DFT results

Within transition-state theory with Eckart tunneling on ωB97M-V//ωB97X-D3(BJ), the gas-phase oxidative-addition pathway from Rh(CH2CHCH2)(CO)2 + CH4 to RhH(CH2CHCH2)(CH3)(CO)2 (remark: this method missed its lab check on rates; may be far slower at low pressure) is found to have a log10 of the rate constant in cm³ molecule⁻¹ s⁻¹ (100 °C, high-pressure limit) of -35.0, a log10 of the rate constant in cm³ molecule⁻¹ s⁻¹ (200 °C, high-pressure limit) of -30.3, a log10 of the rate constant in cm³ molecule⁻¹ s⁻¹ (300 °C, high-pressure limit) of -27.2 and a log10 of the rate constant in cm³ molecule⁻¹ s⁻¹ (400 °C, high-pressure limit) of -25.0.

the vapor-phase conversion of Nb(CH3O)5 and CH3 into Nb(CH3O)4(HCHO) and CH4 by an abstraction mechanism was studied in transition-state theory with Eckart tunneling on ωB97M-V//ωB97X-D3(BJ) (remark: not checked against measurements), where its log10 of the rate constant in cm³ molecule⁻¹ s⁻¹ (100 °C, high-pressure limit) equals -18.7, its log10 of the rate constant in cm³ molecule⁻¹ s⁻¹ (200 °C, high-pressure limit) equals -17.8, its log10 of the rate constant in cm³ molecule⁻¹ s⁻¹ (300 °C, high-pressure limit) equals -17.1 and its log10 of the rate constant in cm³ molecule⁻¹ s⁻¹ (400 °C, high-pressure limit) equals -16.5.

O + SiCl(CH3)3 → OH + SiCl(CH2)(CH3)2 (abstraction, gas phase) was studied in transition-state theory with Eckart tunneling on ωB97M-V//ωB97X-D3(BJ), where its log10 of the rate constant in cm³ molecule⁻¹ s⁻¹ (100 °C, high-pressure limit) equals -14.3, its log10 of the rate constant in cm³ molecule⁻¹ s⁻¹ (200 °C, high-pressure limit) equals -13.8, its log10 of the rate constant in cm³ molecule⁻¹ s⁻¹ (300 °C, high-pressure limit) equals -13.5 and its log10 of the rate constant in cm³ molecule⁻¹ s⁻¹ (400 °C, high-pressure limit) equals -13.2.

the protolysis reaction SnCl4(g) + CH3C(O)OH(g) → Sn(CH3C(O)O)Cl3(g) + HCl(g) was studied in transition-state theory with Eckart tunneling on ωB97M-V//ωB97X-D3(BJ) (remark: this method missed its lab check on rates), where its log10 of the rate constant in cm³ molecule⁻¹ s⁻¹ (100 °C, high-pressure limit) equals -20.1, its log10 of the rate constant in cm³ molecule⁻¹ s⁻¹ (200 °C, high-pressure limit) equals -18.9, its log10 of the rate constant in cm³ molecule⁻¹ s⁻¹ (300 °C, high-pressure limit) equals -18.1 and its log10 of the rate constant in cm³ molecule⁻¹ s⁻¹ (400 °C, high-pressure limit) equals -17.5.

Within transition-state theory with Eckart tunneling on ωB97M-V//ωB97X-D3(BJ), the gas-phase oxidative addition NbCp(CO)3 + SiH2Cl2 → NbH(SiHCl2)Cp(CO)3 (remark: this method missed its lab check on rates; in ωB97M-V at 300 °C it's limited by collisions, so only an upper bound; overstated, as the saddle lies below the reactants; may be far slower at low pressure) is found to have a log10 of the rate constant in cm³ molecule⁻¹ s⁻¹ (100 °C, high-pressure limit) of -9.6, a log10 of the rate constant in cm³ molecule⁻¹ s⁻¹ (200 °C, high-pressure limit) of -9.5, a log10 of the rate constant in cm³ molecule⁻¹ s⁻¹ (300 °C, high-pressure limit) of -9.5 and a log10 of the rate constant in cm³ molecule⁻¹ s⁻¹ (400 °C, high-pressure limit) of -9.5.

the gas-phase reaction AlH(CH3)2 + PH3 → Al(CH3)2(PH2) + H2 was studied in transition-state theory with Eckart tunneling on PBE0-D3(BJ)//ωB97X-D3(BJ) (remark: the same calculation in ωB97M-V missed its lab check on rates), where its log10 of the rate constant in cm³ molecule⁻¹ s⁻¹ (100 °C, high-pressure limit) equals -19.4, its log10 of the rate constant in cm³ molecule⁻¹ s⁻¹ (200 °C, high-pressure limit) equals -18.2, its log10 of the rate constant in cm³ molecule⁻¹ s⁻¹ (300 °C, high-pressure limit) equals -17.4 and its log10 of the rate constant in cm³ molecule⁻¹ s⁻¹ (400 °C, high-pressure limit) equals -16.7.

the gas-phase reaction WO2(NH2)Cl + NH3 → WO2(NH2)2 + HCl was studied in transition-state theory with Eckart tunneling on r²SCAN-D4//ωB97X-D3(BJ) (remark: the same calculation in ωB97M-V missed its lab check on rates), where its log10 of the rate constant in cm³ molecule⁻¹ s⁻¹ (100 °C, high-pressure limit) equals -20.4, its log10 of the rate constant in cm³ molecule⁻¹ s⁻¹ (200 °C, high-pressure limit) equals -19.0, its log10 of the rate constant in cm³ molecule⁻¹ s⁻¹ (300 °C, high-pressure limit) equals -18.0 and its log10 of the rate constant in cm³ molecule⁻¹ s⁻¹ (400 °C, high-pressure limit) equals -17.2.

the gas-phase reaction Mo(MeCp)(CO)(NO) + Si(OH)(OSiH3)3 → MoH(OSi(OSiH3)3)(MeCp)(CO)(NO) (second reactant: a molecular model of a lone silanol; surface modeled: silica) was studied in transition-state theory with Eckart tunneling on ωB97M-V//ωB97X-D3(BJ) (remark: not checked against measurements; overstated, as the saddle lies below the reactants), where its log10 of the rate constant in cm³ molecule⁻¹ s⁻¹ (100 °C, high-pressure limit) equals -14.1, its log10 of the rate constant in cm³ molecule⁻¹ s⁻¹ (200 °C, high-pressure limit) equals -14.9, its log10 of the rate constant in cm³ molecule⁻¹ s⁻¹ (300 °C, high-pressure limit) equals -15.4 and its log10 of the rate constant in cm³ molecule⁻¹ s⁻¹ (400 °C, high-pressure limit) equals -15.7.

the exchange reaction SiHI2CH2CH3(g) + Zn(C2H5)2(g) → SiI2(CH2CH3)2(g) + ZnH(C2H5)(g) was studied in transition-state theory with Eckart tunneling on PBE0-D3(BJ)//ωB97X-D3(BJ) (remark: not checked against measurements), where its log10 of the rate constant in cm³ molecule⁻¹ s⁻¹ (100 °C, high-pressure limit) equals -29.9, its log10 of the rate constant in cm³ molecule⁻¹ s⁻¹ (200 °C, high-pressure limit) equals -27.1, its log10 of the rate constant in cm³ molecule⁻¹ s⁻¹ (300 °C, high-pressure limit) equals -25.2 and its log10 of the rate constant in cm³ molecule⁻¹ s⁻¹ (400 °C, high-pressure limit) equals -23.9.

the gas-phase protolysis Pt(CH3)3Cp + CH3SH → Pt(CH3S)(CH3)2Cp + CH4 was studied in transition-state theory with Eckart tunneling on PBE0-D3(BJ)//ωB97X-D3(BJ) (remark: the same calculation in ωB97M-V missed its lab check on rates), where its log10 of the rate constant in cm³ molecule⁻¹ s⁻¹ (100 °C, high-pressure limit) equals -31.4, its log10 of the rate constant in cm³ molecule⁻¹ s⁻¹ (200 °C, high-pressure limit) equals -27.9, its log10 of the rate constant in cm³ molecule⁻¹ s⁻¹ (300 °C, high-pressure limit) equals -25.7 and its log10 of the rate constant in cm³ molecule⁻¹ s⁻¹ (400 °C, high-pressure limit) equals -24.0.

Within transition-state theory with Eckart tunneling on r²SCAN-D4//ωB97X-D3(BJ) (ωB97X-V for some structures), the exchange reaction ReCl5(g) + SiH2I2(g) → ReCl4I(g) + SiH2ClI(g) (remark: not checked against measurements; strong spin-orbit coupling is left out) is found to have a log10 of the rate constant in cm³ molecule⁻¹ s⁻¹ (100 °C, high-pressure limit) of -21.7, a log10 of the rate constant in cm³ molecule⁻¹ s⁻¹ (200 °C, high-pressure limit) of -20.3, a log10 of the rate constant in cm³ molecule⁻¹ s⁻¹ (300 °C, high-pressure limit) of -19.4 and a log10 of the rate constant in cm³ molecule⁻¹ s⁻¹ (400 °C, high-pressure limit) of -18.7.

Within transition-state theory with Eckart tunneling on PBE0-D3(BJ)//ωB97X-D3(BJ), the protolysis reaction HfI4(g) + (CH3)3CNH2(g) → Hf((CH3)3CNH)I3(g) + HI(g) (remark: the same calculation in ωB97M-V missed its lab check on rates) is found to have a log10 of the rate constant in cm³ molecule⁻¹ s⁻¹ (100 °C, high-pressure limit) of -21.6, a log10 of the rate constant in cm³ molecule⁻¹ s⁻¹ (200 °C, high-pressure limit) of -20.2, a log10 of the rate constant in cm³ molecule⁻¹ s⁻¹ (300 °C, high-pressure limit) of -19.3 and a log10 of the rate constant in cm³ molecule⁻¹ s⁻¹ (400 °C, high-pressure limit) of -18.6.

the gas-phase reaction Ga(CH3)3 + HBr → Ga(CH3)2Br + CH4 was studied in transition-state theory with Eckart tunneling on PBE0-D3(BJ)//ωB97X-D3(BJ) (remark: the same calculation in ωB97M-V missed its lab check on rates), where its log10 of the rate constant in cm³ molecule⁻¹ s⁻¹ (100 °C, high-pressure limit) equals -13.5, its log10 of the rate constant in cm³ molecule⁻¹ s⁻¹ (200 °C, high-pressure limit) equals -13.3, its log10 of the rate constant in cm³ molecule⁻¹ s⁻¹ (300 °C, high-pressure limit) equals -13.2 and its log10 of the rate constant in cm³ molecule⁻¹ s⁻¹ (400 °C, high-pressure limit) equals -13.1.

the gas-phase reaction SiH2I2 + HBr → SiHBrI2 + H2 was studied in transition-state theory with Eckart tunneling on r²SCAN-D4//ωB97X-D3(BJ) (remark: the same calculation in ωB97M-V missed its lab check on rates), where its log10 of the rate constant in cm³ molecule⁻¹ s⁻¹ (100 °C, high-pressure limit) equals -31.5, its log10 of the rate constant in cm³ molecule⁻¹ s⁻¹ (200 °C, high-pressure limit) equals -27.6, its log10 of the rate constant in cm³ molecule⁻¹ s⁻¹ (300 °C, high-pressure limit) equals -25.0 and its log10 of the rate constant in cm³ molecule⁻¹ s⁻¹ (400 °C, high-pressure limit) equals -23.1.

the exchange reaction BCl2CH2CH3(g) + Zn(C2H5)2(g) → BCl(CH2CH3)2(g) + Zn(C2H5)Cl(g) was studied in transition-state theory with Eckart tunneling on PBE0-D3(BJ)//ωB97X-D3(BJ) (remark: not checked against measurements), where its log10 of the rate constant in cm³ molecule⁻¹ s⁻¹ (100 °C, high-pressure limit) equals -17.2, its log10 of the rate constant in cm³ molecule⁻¹ s⁻¹ (200 °C, high-pressure limit) equals -16.9, its log10 of the rate constant in cm³ molecule⁻¹ s⁻¹ (300 °C, high-pressure limit) equals -16.7 and its log10 of the rate constant in cm³ molecule⁻¹ s⁻¹ (400 °C, high-pressure limit) equals -16.5.

Within transition-state theory with Eckart tunneling on r²SCAN-D4//ωB97X-D3(BJ) (ωB97X-V for some structures), the exchange reaction WH(O)F3(g) + SiH4(g) → WH2(O)F2(g) + SiH3F(g) (remark: not checked against measurements; part of the path wasn't followed, so the barrier may be higher) is found to have a log10 of the rate constant in cm³ molecule⁻¹ s⁻¹ (100 °C, high-pressure limit) of -24.0, a log10 of the rate constant in cm³ molecule⁻¹ s⁻¹ (200 °C, high-pressure limit) of -21.7, a log10 of the rate constant in cm³ molecule⁻¹ s⁻¹ (300 °C, high-pressure limit) of -20.2 and a log10 of the rate constant in cm³ molecule⁻¹ s⁻¹ (400 °C, high-pressure limit) of -19.2.